DFT results

formula  symmetry  system  method  mean nearest-neighbor separation [Å]  shortest Co–X distance (X in the first shell) [Å]  longest Co–X distance (X = first-shell neighbor) [Å]
Fe3Co10Pt  P3m1, #156  ε_biax = +2% in the (0001) plane, all other strains zero  GGA-PBEsol  2.466  2.425  2.677